With HSE06, we obtain for orthorhombic AgSe (space group No. 63) a computed energy gap of 0.00 eV.